We ran LDA on cubic potassium bromoplatinate (remark: doubtful) and found that its hole mass (harmonic mean over directions) is 1.167 m_e.
We ran PET-MAD-S 1.6 (machine-learned potential) on rhombohedral ordered Hf₀.₄Ti₀.₆C (R3̄m, No. 166) and found that its elastic constant C44 is 182.9 GPa, its Poisson's ratio (Hill average) is 0.188, its longitudinal speed of sound in a polycrystal is 7.454 km/s, its transverse speed of sound in a polycrystal is 4.621 km/s and its elastic Debye temperature is 678.9 K.
When trigonal TiWS₃Te (P3m1, No. 156) is calculated with r2SCAN, the density of states within about 0.2 eV of the Fermi level is 0.416 states/eV per atom, the spin polarisation near the Fermi level is 59.80 % and the largest spin moment on one atom is 0.525 μB.
When KH (Fm-3m) is calculated with PBE (remark: without LO-TO splitting), the top optical phonon is 436 cm-1.
When tetragonal Mg₂ZnO₃ (I4/mmm, No. 139) (uniaxial strain ε = +1.6% along [100]) is calculated with LDA, the lowest optical phonon at the zone centre (negative if imaginary) is 164.6 cm⁻¹.
We ran PBE on orthorhombic ordered InTe₀.₅Se₀.₂₅S₀.₂₅ (Fmm2, No. 42) (-1% biaxial strain parallel to (010)) and found that its theoretical band gap is 0.00 eV.
When monoclinic CuSbBr₂I₂ (P2/m, No. 10) (under 1.5 GPa) is calculated with HSE06, the theoretical band gap is 1.19 eV.
In the lab, CoI2 (CdI2 type, P-3m1) shows a formation enthalpy of -21 kcal/mol, or -0.304 eV/atom (298 K). When tetragonal cobalt diiodide (P4/mmm, No. 123) is calculated with LDA (remark: not the ground state; doubtful: it includes the strain energy of another functional's geometry), the energy of formation is 0.20 eV/atom.